Simulation summary

the reaction NH₃* + O* → NH₂* + OH* on Si-terminated C54-TiSi₂(111) was studied in rev-vdW-DF2 (remark: this method missed its lab check), where its energy barrier measured from the isolated adsorbed reactants equals 0.58 eV. A Ti-on-Ir substitution in AlIr [No. 221] was studied in r²SCAN + defect scattering theory (remark: not checked against measurements; may not be converged with the cell's size; spin-orbit coupling would change it; the functionals differ widely), where its residual resistivity per atomic percent in the dilute limit equals 10.9 μΩ cm per at.%. A Fe-on-Al substitution in RuAl (ruthenium aluminide) [No. 221] was studied in RPBE on r²SCAN geometries (remark: not checked against measurements), where its heat of solution of iron (references: bulk Fe and bulk Al) equals 1.24 eV. Within PBEsol (partly with r²SCAN force constants) + T-matrix, a Fe interstitial defect in zinc blende aluminum arsenide [No. 216] (neutral defect with 2 unpaired electrons) (remark: not checked against measurements; leaves out scattering by the defect's spin or reorientation) is found to have a resonance frequency for phonon scattering of 4.1 THz.